hexagonal Fe2 Yb1 (space group P6_3/mmc, no. 194), Co_Fe (site 1 of 2), x_Co = 12.5% | r2SCAN (remark: 4f moments left out) | mean density of states in a window of roughly ±0.4 eV centred on EF 0.915 states/eV per atom | degree of spin polarisation around EF -62.51 % | cell spin magnetic moment 16.87 μB | maximum atom-resolved spin moment 2.444 μB
tetragonal Nb6 Ta1 (space group I4/mmm, no. 139) | SevenNet-0 (machine-learned potential) | frequency of the lowest Γ-point optical mode (negative values denote imaginary frequencies) 37.55 1/cm
tetragonal As2 Cu1 Pt1 Sr1 (space group P4/nmm, no. 129), neutral Cu_i, supercell size: 30 atoms | HSE06 | mean density of states in a window of roughly ±0.4 eV centred on EF 0.214 states/eV per atom
monoclinic Al5 In2 P3 Sb4 (space group Cm, no. 8), neutral V_Sb (site 2 of 4), supercell size: 42 atoms | HSE06 | theoretical HOMO-LUMO gap 0.000 eV
(100) tetragonal As4 Ga2 Mg1 Si1 surface (space group I-42m, no. 121), 8.7 Å thick film | r2SCAN | workfunction 4.30 eV
(10-10) rhombohedral F6 Ga1 Ni1 surface (space group R-3, no. 148), 4.2 Å thick film | LDA | total magnetic moment per atom 0.29 μ_B/atom
(100) orthorhombic Ni1 Rb2 Sb2 surface (space group Cmcm, no. 63), 14.7 Å thick film | vdW-DF3-opt1 (remark: doubtful: it includes the strain energy of another functional's geometry) | surface formation energy 0.29 J/m2
(010) monoclinic ordered Ga0.6Al0.4P0.2As0.8 surface (space group Cm, no. 8), 8.0 Å thick film | WC | electron affinity χ 4.00 eV